DFT results

| Formula | System | Functional | Remark | Result |
|---|---|---|---|---|
| amorphous HfO2 with 6.7 OH per nm² | reaction O-H* + SiMe2(nBu)(NMe2) → O-SiMe2(nBu)* + HNMe2 (SiMe2(nBu)(NMe2) = butyl(dimethylamino)dimethylsilane), 1.19 nm² cell, gas at 10 Pa | transition-state theory on optB88-vdW//r²SCAN+rVV10 | r2SCAN+rVV10 missed its lab check on sticking probabilities; one patch of a glass that a learned potential made | log10 of the reverse rate constant in s⁻¹ (250 °C) -6.5; log10 of the reaction probability per collision (250 °C) -5.4 |
| bare TiN(100) | reaction MoCl5 → MoCl4* + Cl* at a full inhibitor layer of ethanol (bound by EtOH → C2H5O* + ½ H2; 6.7 per nm²), 1.78 nm² cell, gas at 10 Pa | transition-state theory on rev-vdW-DF2//r²SCAN+rVV10 | not checked against measurements; a product has no bond to the surface, and might desorb; an unconfirmed saddle; each molecule is taken to wait as the bound ion; with estimated vibrations | log10 of the reverse rate constant in s⁻¹ (400 °C) 4.8 |
| amorphous Al₂O₃ with 7.2×10¹⁴ OH/cm² | reaction O-H* + Si2H6 → O-SiH3* + SiH4, 1.11 nm² cell, gas at 10 Pa | transition-state theory on HSE06-D3(BJ)//r²SCAN+rVV10 | r2SCAN+rVV10 missed its lab check on sticking probabilities; one patch of a glass that a learned potential made; other bonds change too; the slab has a lower form | log10 of the reverse rate constant in s⁻¹ (250 °C) -6.4; log10 of the reaction probability per collision (250 °C) -6.4 |
| bare W(110) | reaction MoCl5 → MoCl5* (between the inhibitors) at a full inhibitor layer of iodoethane (bound by EtI → C2H4* + I* + ½ H2; 2.7 per nm²), 1.48 nm² cell, gas at 10 Pa | transition-state theory on r²SCAN+rVV10 | not checked against measurements; from a constrained structure, not a true saddle; the inhibitors move aside, over an unknown barrier; the top may be a constrained point on the way into the layer; with estimated vibrations | log10 of the reverse rate constant in s⁻¹ (400 °C) 6.5 |
| bare Ru(0001) surface | reaction NiCp2 → C10H9Ni* + H* (by C-H scission; NiCp2 = bis(cyclopentadienyl)nickel), 1.01 nm² cell, gas at 10 Pa | transition-state theory on rev-vdW-DF2//r²SCAN+rVV10 | this method missed its lab check on sticking probabilities; crowded by its periodic images | log10 of the reverse rate constant in s⁻¹ (250 °C) 6.9; log10 of the reaction probability per collision (250 °C) 0.0 |
| bare Cu(111) surface | reaction HfCp(NMe2)3 → C11H22HfN3* + H* (by C-H scission; HfCp(NMe2)3 = (cyclopentadienyl)tris(dimethylamido)hafnium) at a full inhibitor layer of pyridine (bound by pyridine → C5H4N* + ½ H2; 4.7 per nm²), 1.48 nm² cell, gas at 10 Pa | transition-state theory on optB88-vdW//r²SCAN+rVV10 | not checked against measurements; a product has no bond to the surface, and might desorb; the inhibitors move aside, over an unknown barrier; with estimated vibrations | log10 of the reverse rate constant in s⁻¹ (250 °C) 0.8 |
| bare Mo(110) surface | reaction [C8H17S]* + MoCl5 → Cl* + [C8H17S]MoCl4* at a full inhibitor layer of 1-octanethiol (bound by OctSH → C8H17S* + ½ H2; 5.9 per nm²), 1.54 nm² cell, gas at 10 Pa | transition-state theory on optB88-vdW//r²SCAN+rVV10 | not checked against measurements; from a constrained structure, not a true saddle; its electronic state is in doubt; the top may be a constrained point on the way into the layer; with estimated vibrations | log10 of the reverse rate constant in s⁻¹ (400 °C) -6.7 |
| amorphous SiO₂ with 4.1×10¹⁴ OH/cm² | reaction [C4H9O3P]H* + HfI4 → [C4H9O3P]HfI3* + HI at a full inhibitor layer of butylphosphonic acid (bound by BuPO3H2 + OH* → PC4H10O3* + H2O; 3.4 per nm²), 1.45 nm² cell, gas at 10 Pa | transition-state theory on r²SCAN+rVV10 | not checked against measurements; a chelated product may be lower; one patch of a glass that a learned potential made; the slab has a lower form; with estimated vibrations | log10 of the reverse rate constant in s⁻¹ (250 °C) 10.8; Arrhenius activation energy of desorption of the gaseous product (250 °C) 0.60 eV; log10 of the prefactor of desorption of the gaseous product in s⁻¹ (250 °C) 16.2; log10 of the rate constant of desorption of the gaseous product in s⁻¹ (250 °C) 10.4 |
| bare Pt(111) surface | reaction MoCp2H2 → C10H11Mo* + H* (by C-H scission; MoCp2H2 = bis(cyclopentadienyl)dihydridomolybdenum), 1.07 nm² cell, gas at 10 Pa | transition-state theory on optB88-vdW//r²SCAN+rVV10 | r2SCAN+rVV10 missed its lab check on sticking probabilities; its electronic state is in doubt; with estimated vibrations | log10 of the reverse rate constant in s⁻¹ (250 °C) 3.5; log10 of the reaction probability per collision (250 °C) 0.0 |
| amorphous Si3N4 with 4.3 NH2 and 4.3 NH per nm² | reaction [C11H19O2]* + RuO4 → [C11H19O2]O2RuO2* at a full inhibitor layer of 2,2,6,6-tetramethyl-3,5-heptanedione (enol) (bound by Hthd + NH2* → C11H19O2* + NH3; 1.7 per nm²), 1.16 nm² cell, gas at 10 Pa | transition-state theory on r²SCAN+rVV10 | not checked against measurements; its edge-sharing tetrahedra may be unusually reactive; one patch of a glass that a learned potential made; the slab has a lower form; with estimated vibrations | log10 of the reverse rate constant in s⁻¹ (250 °C) 0.9 |